Simulation summary

Si4O5N2/Si(001), Si atom (bonded to 1 H at 1.50 Å and 3 Si at 2.36 to 2.43 Å; bonded to the added H; 0.8 Å into the Si from the interface) at an O vacancy with added H (charge +1; 0.1 Å into the Si from the interface) in a stack | HSE06 (remark: one small model of the interface) | q_Si (IAO, ground state) 0.01 e
fully strained Si0.75Ge0.25 on Si(001), Si atom (bonded to 3 Si at 2.35 to 2.49 Å; 2.1 Å from the defect's centre; 7.5 Å into the Si0.75Ge0.25 from the other interface) at a Si vacancy (charge 0; 7.6 Å into the Si0.75Ge0.25 from the interface) in a stack | HSE06 (remark: one small model of the interface) | q_Si (IAO, ground state) -0.03 e